Calculated properties

With r2SCAN, we obtain for In2AlGa2P4As [No. 8] (uniaxial [100] strain of +2.4%) a hole effective mass (harmonic mean over directions) of 0.227 m_0, a ΔE vs. the undeformed cell of 4.955 meV per atom and a uniaxial tensile stress (negative in compression) of 2.907 GPa.

With PBEsol, we obtain for Na2LuScTe4 [P2/m] a hole effective mass (harmonic mean over directions) of 0.269 m_0, a Hill shear modulus of 20.72 GPa, a modulus of elasticity (Hill average) of 51.68 GPa, a VRH Poisson's ratio of 0.247 and a polycrystalline longitudinal sound velocity of 3.329 km/s.

Calculations on cadmium sulfide [No. 166] with TASK yield a hole effective mass (harmonic mean over directions) of 1.370 m_0. In the lab, CdS (phase not stated) shows a hole mass of 0.8 m_e (weighted average).

Calculations on BaAuBiSe3 [No. 11] with PBEsol yield a hole effective mass (harmonic mean over directions) of 1.182 m_0.

Calculations on SrZrTeO6 [No. 149] (at p = 3 GPa) with TPSS yield a hole effective mass (harmonic mean over directions) of 5.877 m_0 and a median optical transition energy E_med of 8.957 eV.

With LDA, we obtain for Ba2Mg2As2O [I4/mmm] a hole effective mass (harmonic mean over directions) of 0.452 m_0.

With PBEsol, we obtain for SnPtO4 [No. 109] a hole effective mass (harmonic mean over directions) of 2.016 m_0.

With r2SCAN+D3(BJ), we obtain for Rb6H4ClF [No. 12] (remark: doubtful) a hole effective mass (harmonic mean over directions) of 3.003 m_0.

With PBEsol+D3(BJ), we obtain for CaCu2SiTe3S [No. 7] (remark: doubtful) a hole effective mass (harmonic mean over directions) of 0.362 m_0.

Calculations on KNaTa2O6 [No. 38] with WC (remark: doubtful) yield a hole effective mass (harmonic mean over directions) of 1.536 m_0.

Calculations on SbSe2 [No. 12] (at the lattice parameters of AsSe2) with r2SCAN+D3(BJ) (remark: doubtful: the cell's symmetry or starting geometry may have kept it from a lower structure) yield a hole effective mass (harmonic mean over directions) of 0.264 m_0.

Calculations on Li2Ti7Nb6O30 [No. 143] (uniaxial [1-100] strain of -4.5%) with HSE06 (remark: doubtful) yield a hole effective mass (harmonic mean over directions) of 2.580 m_0.

Calculations on Ga7P4As3 [No. 160] with vdW-DF-C09 yield a hole effective mass (harmonic mean over directions) of 0.160 m_0.

Calculations on SrCdSSe [No. 160] with r2SCAN yield a hole effective mass (harmonic mean over directions) of 0.576 m_0, a Hill shear modulus of 21.07 GPa, a modulus of elasticity (Hill average) of 56.50 GPa, a C11 of 89.26 GPa and a C12 of 50.76 GPa.

Calculations on NaAl2S3I [Cm] with PBEsol (remark: doubtful) yield a hole effective mass (harmonic mean over directions) of 0.725 m_0.

Calculations on α-silver aluminate (uniaxial [11-20] strain of +1.5%) with HLE16 (remark: doubtful) yield a hole effective mass (harmonic mean over directions) of 1.859 m_0.

With LDA+U, we obtain for BeZn3TeS3 [No. 46] a hole effective mass (harmonic mean over directions) of 0.323 m_0 and an energy relative to the R3m ordering of 8.670 meV per atom.

Calculations on SrPbMgH6 [No. 156] with N12 yield a hole effective mass (harmonic mean over directions) of 0.522 m_0, a Hill shear modulus of 32.68 GPa, a modulus of elasticity (Hill average) of 74.90 GPa, a C11 of 73.43 GPa and a C12 of 8.88 GPa.

With PBEsol, we obtain for Pb2HgSe2Cl2 [No. 12] a hole effective mass (harmonic mean over directions) of 2.194 m_0.

Calculations on Sn3GeO8 [No. 21] with mBJ (remark: doubtful) yield a hole effective mass (harmonic mean over directions) of 3.735 m_0.

With optB88-vdW, we obtain for Pb4GeTe5 [No. 79] (remark: doubtful) a hole effective mass (harmonic mean over directions) of 0.169 m_0.

Calculations on Sr2CrNbO6 [No. 12] (FM spin arrangement) with r2SCAN (remark: doubtful) yield a hole effective mass (harmonic mean over directions) of 2.925 m_0.

With TASK, we obtain for silicon diselenide [No. 164] (+1.5% equibiaxial strain in (0001)) a hole effective mass (harmonic mean over directions) of 0.425 m_0.

With PBEsol, we obtain for In2AlP3 [No. 8] a hole effective mass (harmonic mean over directions) of 0.278 m_0.

With mBJ, we obtain for Cd4Se3Te [No. 8] (under biaxial strain of +2.4% in the (100) plane, other dimensions fixed) a hole effective mass (harmonic mean over directions) of 0.453 m_0.

With r2SCAN, we obtain for Pb5GeSe3S3 [No. 123] a hole effective mass (harmonic mean over directions) of 0.127 m_0, a Hill shear modulus of 29.57 GPa, a modulus of elasticity (Hill average) of 75.09 GPa, a C11 of 97.08 GPa and a C12 of 55.20 GPa.

Calculations on potassium tetratitanate [No. 12] (at p = 4 GPa) with r2SCAN yield a hole effective mass (harmonic mean over directions) of 5.056 m_0.

Calculations on Ca4MgCdP2As2 [No. 8] (-0.5% equibiaxial strain in (001)) with PBEsol yield a hole effective mass (harmonic mean over directions) of 0.484 m_0, a ΔE vs. the undeformed cell of 0.448 meV per atom and a mean biaxial stress (tension positive) of -0.535 GPa.

With r2SCAN+D3(BJ), we obtain for SiCl2F3I [Cmce] (at 1 GPa) a hole effective mass (harmonic mean over directions) of 1.233 m_0.

Calculations on tungsten trioxide [No. 113] (uniaxial [001] strain of -2.4%) with PBEsol (remark: doubtful) yield a hole effective mass (harmonic mean over directions) of 1.654 m_0.

Calculations on Ba2MnP2O8 [No. 12] (-1.6% equibiaxial strain in (001)) with HSE06 (remark: doubtful) yield a hole effective mass (harmonic mean over directions) of 1.792 m_0.

With r2SCAN, we obtain for AgSbF4 [No. 31] (remark: doubtful) a hole effective mass (harmonic mean over directions) of 5.694 m_0.